Calculated properties

Within DFT (PBEsol), a (010)-oriented surface of Ba$_{2}$Au$_{6}$AgZn [C2/m] (13.8 Å thin film) is found to have a calculated band gap of 0.00 eV.

A (100)-oriented surface of PtPd$_{6}$Ag$_{2}$ [C2/m] (4.1 Å thin film) was studied in DFT (r2SCAN), where its calculated band gap equals 0.00 eV.

Within DFT (r2SCAN), a (10$\bar{1}$0)-oriented surface of ZrIrP [P$\bar{6}$2m] (5.5 Å thin film) is found to have a calculated band gap of 0.00 eV.

A (11$\bar{2}$0)-oriented surface of Ga$_{3}$Al$_{2}$PSb$_{4}$ [R3m] (6.4 Å thin film) was studied in hybrid DFT (HSE06), where its calculated band gap equals 0.63 eV.